First-principles data

r2SCAN+rVV10 run on fluorinated wurtzite ZnO(10-10) with 11.9 F per nm², surface Zn atom (bonded to O and 2 F, and to 2 F of the adsorbate; 2.6 Å below the adsorbate-free surface's top heavy atom) beside intact adsorbed MoF6, surface concentration Γ = 0.75 nm⁻² (remark: the surface is metastable, as it has a lower form; partly dissociated, with a bond stretched by over 18%; at best metastable, as a reacted form is lower; a bond of the surface opens) finished: interatomic distance between bonded Zn and O atoms = 1.94 angstrom, minimum Zn–F bond length = 1.96 angstrom, maximum Zn–F bond length = 2.04 angstrom, smallest r(Zn–F) to the adsorbed species = 2.05 angstrom, longest Zn–F bond length to the adsorbate = 2.09 angstrom